Computed values

SevenNet-0 (machine-learned potential) run on copper(II) hexafluorozirconate (CuZrF6) (space group #148) (remark: doubtful: it includes the strain energy of another functional's geometry) finished: relative energy vs. the P-3 polymorph = -81.90 meV atom⁻¹